First-principles data

Compound  Case  Method  Remark  Isotropic ³¹P hyperfine coupling a [MHz]  Axial ³¹P hyperfine coupling b (A∥ = a + 2b) [MHz]
zinc blende GaP  nitrogen atom occupying a phosphorus lattice site complexed with a gallium-site vacancy, charge -2, spin 1/2, about C1 symmetry, nucleus: P with 3 Ga at 2.34 to 2.37 Å, with the most spin  DD-PBE0 on HSE06 geometries  the isotropic part lacks core polarization  470  124